Q: What does PBE give for PdCo₂Si₆ (P3̄m1, no. 164) ((101̄0)-plane biaxial strain: -3%)?
A: The average DOS within approximately ±0.2 eV of the Fermi level is 0.267 states/eV per atom.

Q: What does LDA give for InAlSe₃ (P6₃/mmc, no. 194) (at 6 GPa)?
A: The average volume per atom is 21.8 A^3/atom.

Task: estimate the HSE06@PBE result for Li₇TaO₆ (R3, no. 146) ([0001] axis strained by -1.5%, remaining dimensions unchanged).
Answer: computed bandgap energy 6.47 eV

Task: estimate the PBE+U result for Ag₅CrO₄ (Pmn2₁, no. 31).
Answer: largest local magnetic moment (spin contribution) 2.030 μB